Computed values

At the r2SCAN+rVV10 level, ZrP₂O₆F₂ (space group P-3m1) shows a magnetization M of 0.00 μB/atom. According to GGA-PBEsol, PdAsS (space group Pca2₁) has an E_form of -0.41 eV per atom.